DFT results

Formula  Case  Method  Remark  Result
clean TiN(100)  surface N atom (bonded to 5 Ti, and to Mo of the adsorbate; 0.1 Å above the adsorbate-free surface's top heavy atom) beside intact adsorbed MoCl5, 0.86 nm⁻² coverage  PBEsol ΔSCF on r2SCAN+rVV10 geometries  its lab check passed, but had no case like this; may be in another magnetic state  core-level N 1s binding energy (from the Fermi level, calibrated to one measured line) 397.55 eV; core-level N 1s binding-energy shift (relative to the substrate's own line) 0.11 eV
bare Mo(110)  N atom (bonded to 2 C and Sn; one of 2 alike) of intact adsorbed Sn(NMe2)4, coverage 0.89 per nm²  r2SCAN ΔSCF on r2SCAN+rVV10 geometries  its lab check passed, but had no case like this; at best metastable, as a reacted form is lower  core-level N 1s binding energy (from the Fermi level, calibrated to one measured line) 397.64 eV
AlN(101̄0) with 1 ML of NH₂ on Al and 1 ML of H on N (1 ML = one per top-layer atom of that element)  surface N atom (bonded to 2 H and Al, and to Al of the adsorbate; donating 2 H bonds to N; level with the adsorbate-free surface's top heavy atom; one of 2 alike) beside the adsorbed product of the step N-H* + AlBr3 → N-AlBr2* + HBr, 1.08 nm⁻² coverage  HSE06 ΔSCF on r2SCAN+rVV10 geometries  its lab check passed, but had no case like this; the product may have lower forms  core-level N 1s binding energy (from the vacuum level of the adsorbate-free surface, calibrated to one measured line) 402.39 eV; core-level N 1s binding-energy shift (relative to the substrate's own line) 1.45 eV
adsorbate-free β-Si₃N₄(101̄0)  surface N atom (bonded to H and 2 Si; 0.1 Å below the adsorbate-free surface's top heavy atom) beside reacted HF (split into F (on Si) and H (on N)), 0.76 nm⁻² coverage  r2SCAN ΔSCF on r2SCAN+rVV10 geometries  its lab check passed, but had no case like this; other products may be lower  core-level N 1s binding energy (from the vacuum level of the adsorbate-free surface, calibrated to one measured line) 403.40 eV; core-level N 1s binding-energy shift (relative to the substrate's own line) -0.11 eV; initial-state part of the N 1s shift (relative to the substrate's own line) -0.60 eV; final-state (screening) part of the N 1s shift (relative to the substrate's own line) 0.49 eV